Calculations on Al5PAs4 in Imm2 with r2SCAN (remark: doubtful) yield a mean electron effective mass of 0.32 m_e.
With GFN1-xTB (tight binding), we obtain for GaAl5PAs5 in P3m1 a volume of 22 Å³/atom.
Calculations on CaCu3B in P-6m2 with r2SCAN yield a formation energy of 0.2 eV/atom.
With LDA, we obtain for ZrRuPdGa in I-4m2 a formation energy of -0.7 eV/atom.